Calculated properties

crystal  space group  case  theory  remark  electron effective mass m* [m₀]
Ti3PtS8  P-3m1, #164  on the lattice of Hf3PtS8  r2SCAN+D3(BJ)  -  1.11
alpha-BeI2  Ibam  -  DFT-LDA  -  0.42
ZnSnSSe  P63mc, #186  +0.5% biaxial strain in the (0001) plane  rev-vdW-DF2  -  0.43
Rh4P4Se3S  R3, #146  -  HLE16  -  0.43
Ag2SiO3  P212121, #19  -0.8% uniaxial strain along [010]  GGA-PBEsol  -  0.58
C14H8Se2  P21/c, #14  on the lattice of C14H8S2  HSE12  -  1.74
YScGaN3  Imm2, #44  at 5 GPa  LAK  -  0.41
SrAl2O4  Ama2, #40  -  r²SCAN  -  0.46
Mg3Ga3Si2SbO14  P321  -  TM  -  0.35
Pb3CdSeTe3  Cm, #8  -  GGA-PBEsol  -  0.16
ScGaH4F2  I4/mmm, #139  -  EV93  doubtful  0.83
Ti3Pt4Bi4  I-42m, #121  -  GGA-PBEsol  doubtful: the gap is so narrow that the bands may be inverted  0.38
C8H8OS2  P-1, #2  -  HSE06+D3(BJ)  doubtful: the cell isn't fully relaxed  4.03
K2SiAs2  Ibam, #72  -  PBEsol+D3  -  0.77
AgPbSeF  P4/nmm, #129  -  r²SCAN  doubtful: two programs disagree under PBEsol  0.71
C14H14N4O6  P-1, #2  -  rVV10  -  4.15
Cd3MgS2Se2  R-3m  -  r²SCAN  -  0.24
ZnCdTe2  P-4m2  -3% uniaxial strain along [110]  GGA-PBEsol  -  0.07
PbCdSe2  Pmc21  -  DFT-LDA  -  0.49
SrMgO4  C2, #5  -  mBJ  doubtful  1.69
Cs4F3Br  Pmmm, #47  -  HSE  -  0.43
Sn2GeSe6  R-3, #148  -  r²SCAN  -  0.33
Hg3Be5S7Se  P3m1, #156  -  GGA-PBEsol  -  0.18
PbSn5Te6  C2/m  -  r²SCAN  doubtful: the gap is so narrow that the bands may be inverted  0.12
C2H6Hg  P21/c, #14  at 0.5 GPa  rVV10  -  0.78
VNbO5  P4/nmm, #129  +1.5% uniaxial strain along [100]  rev-vdW-DF2  doubtful  1.48
WSe2  P-6m2, #187  at 1.5 GPa  DFT-LDA  -  0.46
Rb8SeSTe2  P2/m, #10  -  SCAN+rVV10  -  0.32
Ba3Sr2CaO6  C2, #5  -  r²SCAN  doubtful  0.54
ordered Ge1.5Si1.5N4  C2, #5  -  HSE  -  0.39
Cd5PbS5Te  P3m1, #156  -  HSE  -  0.27
ordered Ga0.2Al0.8N  I4/m, #87  -4.5% uniaxial strain along [100], other dimensions held  GGA-PBEsol  -  0.41